| crystal | case | method | remark | result |
|---|---|---|---|---|
| Ti(OiPr)4 adsorbed on bare MgO(100) | coverage 0.57 per nm², intact | r2SCAN+rVV10 | not checked against measurements | E_slab+ads − E_slab − E_ads,free -2.56 eV |
| Al(C2H5)3 adsorbed on Al-terminated γ-TiAl(110) precovered with 3.7 N(CH3)2 per nm² | surface cell area 1.37 nm² | r2SCAN+rVV10//rev-vdW-DF2 | the same calculation in rev-vdW-DF2 missed its lab check on clean surfaces; it may split as it lands; the slab's lower magnetic state isn't used | chemisorption or physisorption energy (negative if bound) -0.68 eV |
| Ru(acac)2(CO)2 adsorbed on Al-terminated RuAl(100) precovered with 22.3 Ru per nm² | 1.61 nm² cell, acac: acetylacetonate | r2SCAN+rVV10//rev-vdW-DF2 | the same calculation in rev-vdW-DF2 missed its lab check on clean surfaces; may include the slab's own magnetism; the program warned about an electronic state; the search may have missed a lower arrangement of the layer | chemisorption or physisorption energy (negative if bound) -5.54 eV |
| Al(iPr-amd)Cl2 adsorbate on the Al-terminated (100) surface of NiAl | iPr-amd: N,N'-diisopropylacetamidinate | RPBE//rev-vdW-DF2 | the same calculation in rev-vdW-DF2 missed its lab check | chemisorption or physisorption energy (negative if bound) -0.11 eV; formation energy with Al(s), CH4(g), NH3(g), HCl(g) and H2(g) as reference species 4.85 eV |
| Si2Cl6 adsorbed on the mixed nickel/silicon-terminated (111) face of NiSi already carrying 7.8 nickel adatoms per square nanometer | surface cell area 1.16 nm² | r2SCAN+rVV10//rev-vdW-DF2 | the same calculation in rev-vdW-DF2 missed its lab check on clean surfaces; an adsorbed state may be short-lived | chemisorption or physisorption energy (negative if bound) -1.47 eV |
| PH3 adsorbed on hydroxylated monoclinic ZrO2(-111), with 2.3 terminal OH, 2.3 bridging OH and 2.3 H2O per nm² | coverage 0.75 × 10¹⁴ cm⁻², molecular state | HSE06-D3//r2SCAN+rVV10 | not checked against measurements | E_slab+ads − E_slab − E_ads,free -0.75 eV |
| ZrCp(NMe2)3 adsorbed on bare β-Si3N4(0001) | coverage 0.67 × 10¹⁴ cm⁻², molecular state | r2SCAN+rVV10 | not checked against measurements; partly dissociated, with a bond stretched by over 18%; the surface is metastable, as it has a lower form | E_slab+ads − E_slab − E_ads,free -7.69 eV |
| GaMe3 adsorbed on Ge(100)-(2×1), with one SH and one H on each dimer, and every SH on the same side of the row | coverage 0.78 × 10¹⁴ cm⁻², molecular state | RPBE-D3//r2SCAN+rVV10 | not checked against measurements; at best metastable, as a reacted form is lower in r2SCAN+rVV10 | E_slab+ads − E_slab − E_ads,free -0.54 eV |
| HCOOH adsorbate on Ru(0001) predosed with 1.3 dmbd per square nanometre | 1.59 nm² cell, dmbd: 2,3-dimethylbutadiene | RPBE//rev-vdW-DF2 | the same calculation in rev-vdW-DF2 missed its lab check on clean surfaces | chemisorption or physisorption energy (negative if bound) -0.14 eV |
| SiCl4 on Si-terminated Mo3Si(110) with 5.9 I atoms per nm² preadsorbed | surface cell area 1.35 nm² | optB88-vdW//rev-vdW-DF2 | the same calculation in rev-vdW-DF2 missed its lab check on clean surfaces | chemisorption or physisorption energy (negative if bound) -0.43 eV; change in adsorption energy relative to the clean surface (positive = weaker binding) 0.11 eV |
| SF6 on a fluorinated rutile SnO2(110) slab with 4.7 terminal and 4.7 bridging F per square nanometre | coverage 0.78 × 10¹⁴ cm⁻², molecular state | HSE06-D3//r2SCAN+rVV10 | not checked against measurements; depends on the slab's thickness | E_slab+ads − E_slab − E_ads,free -0.25 eV |
| CF2 adsorbed on bare Si(111), with adatoms and rest atoms (2×2) | coverage 0.65 per nm², intact | HSE06-D3//r2SCAN+rVV10 | the same calculation in r2SCAN+rVV10 missed its lab check; the gap nearly closes, so it's sensitive to the cell and method; at best metastable, as a reacted form is lower in r2SCAN+rVV10 | E_slab+ads − E_slab − E_ads,free -1.87 eV |